V$_{4}$K$_{3}$CsN$_{8}$ (space group #115) | MACE-MPA-0 (machine-learned potential) (remark: doubtful: the cell and its end members may not have kept one structure) | enthalpy of mixing ΔH$_{mix}$ from the Fd$\bar{3}$m end members CsVN$_{2}$ and KVN$_{2}$: 3.019 meV/atom
V$_{4}$KCs$_{3}$N$_{8}$ (space group #115) | OFR2 | enthalpy of mixing ΔH$_{mix}$ from the Fd$\bar{3}$m end members CsVN$_{2}$ and KVN$_{2}$: -1.846 meV/atom